Relaxed structures from a DFT study of the reaction (CH3)3CNH2* → (CH3)3CNH* + H* on Mo(110) precovered with 1.7 PhEt per nm²

They can include metastable forms and reference structures, such as a clean host or a free molecule. Learned potentials proposed many of the starting structures, and made any amorphous part.

A slab (C24H30Mo100), relaxed in rev-vdW-DF2 with the first 50 atoms held:
154
Lattice="13.6343 0 0 -4.5448 12.8545 0 0 0 25" pbc="T T F"
Mo 0 0 6
Mo 2.727 0 6
Mo 5.454 0 6
Mo 8.181 0 6
Mo 10.907 0 6
Mo -0.909 2.571 6
Mo 1.818 2.571 6
Mo 4.545 2.571 6
Mo 7.272 2.571 6
Mo 9.998 2.571 6
Mo -1.818 5.142 6
Mo 0.909 5.142 6
Mo 3.636 5.142 6
Mo 6.363 5.142 6
Mo 9.089 5.142 6
Mo -2.727 7.713 6
Mo 0 7.713 6
Mo 2.727 7.713 6
Mo 5.454 7.713 6
Mo 8.181 7.713 6
Mo -3.636 10.284 6
Mo -0.909 10.284 6
Mo 1.818 10.284 6
Mo 4.545 10.284 6
Mo 7.272 10.284 6
Mo 0.909 1.286 8.226
Mo 3.636 1.286 8.226
Mo 6.363 1.286 8.226
Mo 9.089 1.286 8.226
Mo 11.816 1.286 8.226
Mo 0 3.856 8.226
Mo 2.727 3.856 8.226
Mo 5.454 3.856 8.226
Mo 8.181 3.856 8.226
Mo 10.907 3.856 8.226
Mo -0.909 6.427 8.226
Mo 1.818 6.427 8.226
Mo 4.545 6.427 8.226
Mo 7.272 6.427 8.226
Mo 9.999 6.427 8.226
Mo -1.818 8.998 8.226
Mo 0.909 8.998 8.226
Mo 3.636 8.998 8.226
Mo 6.363 8.998 8.226
Mo 9.089 8.998 8.226
Mo -2.727 11.569 8.226
Mo 0 11.569 8.226
Mo 2.727 11.569 8.226
Mo 5.454 11.569 8.226
Mo 8.181 11.569 8.226
Mo 2.728 0.002 10.439
Mo 10.901 0.01 10.44
Mo 4.543 2.563 10.438
Mo 12.726 2.557 10.449
Mo 0.9 5.142 10.43
Mo 6.367 5.135 10.444
Mo 0.024 7.712 10.446
Mo 2.726 7.726 10.44
Mo 8.177 7.726 10.448
Mo -3.633 10.28 10.426
Mo 4.539 10.287 10.438
Mo 5.449 0.001 10.458
Mo 1.821 2.57 10.478
Mo 7.263 2.568 10.454
Mo 9.993 2.582 10.474
Mo -1.808 5.122 10.453
Mo 3.631 5.151 10.47
Mo 9.084 5.153 10.457
Mo -2.706 7.702 10.467
Mo 5.437 7.716 10.472
Mo -0.928 10.293 10.451
Mo 1.814 10.277 10.467
Mo 7.257 10.299 10.469
Mo -4.534 12.84 10.469
Mo 3.65 12.85 10.456
Mo 8.173 11.569 12.533
Mo 0.893 1.281 12.644
Mo 6.4 1.317 12.56
Mo 9.08 1.342 12.571
Mo 11.808 1.288 12.57
Mo 2.773 3.859 12.569
Mo 5.468 3.869 12.593
Mo 8.174 3.88 12.609
Mo 10.895 3.888 12.589
Mo 4.586 6.387 12.563
Mo 7.273 6.423 12.612
Mo 9.957 6.428 12.582
Mo -1.852 8.971 12.555
Mo 0.842 8.988 12.561
Mo 9.08 8.997 12.573
Mo -0.005 11.549 12.638
Mo 2.721 11.584 12.631
Mo 3.647 1.291 12.726
Mo -0.006 3.873 12.698
Mo -0.928 6.45 12.737
Mo 1.805 6.411 12.662
Mo 3.629 8.989 12.7
Mo 6.379 8.983 12.652
Mo -2.745 11.55 12.722
Mo 5.458 11.586 12.725
C 1.559 4.689 14.624
C 1.297 0.116 14.745
C 5.962 10.152 14.748
C 2.185 1.274 14.783
C -0.899 4.958 14.821
C 1.748 6.118 14.838
C 0.577 6.957 14.755
C 5.093 8.977 14.777
C 3.114 10.465 14.758
C -1.302 11.457 14.784
C 3.986 11.634 14.772
C -0.409 12.61 14.789
C 3.605 1.086 14.939
C 0.248 4.09 14.87
H 2.444 4.079 14.898
C -0.786 6.415 14.9
C 3.669 9.142 14.914
C 5.417 11.487 14.935
C -2.733 11.625 14.933
H 0.273 0.269 15.105
H 0.688 8.003 15.088
H 5.519 8.04 15.147
H 6.985 10.013 15.113
H -0.894 10.506 15.141
H 2.085 10.595 15.11
H 0.618 12.461 15.138
H 3.563 12.576 15.137
H 1.78 2.195 15.194
H 11.781 4.54 15.17
H 2.649 6.461 15.348
H 4.197 1.849 15.444
H 0.147 3.136 15.391
H 3.09 8.385 15.443
H -1.72 8.236 15.514
H -3.284 9.629 15.517
H 7.233 12.469 15.508
H 10.341 0.639 15.589
H 10.846 6.833 15.568
H 9.035 10.798 15.557
C -1.756 7.165 15.787
C -3.527 10.669 15.793
C 6.166 12.473 15.802
C -1.448 6.998 17.281
C -3.293 10.89 17.293
C 6.036 12.159 17.298
H -0.43 7.347 17.515
H 6.432 11.157 17.525
H -1.516 5.941 17.58
H -2.237 10.725 17.555
H -3.555 11.919 17.586
H 4.982 12.184 17.615
H 11.136 0.036 17.904
H -2.156 7.572 17.897
H 9.73 10.198 17.893
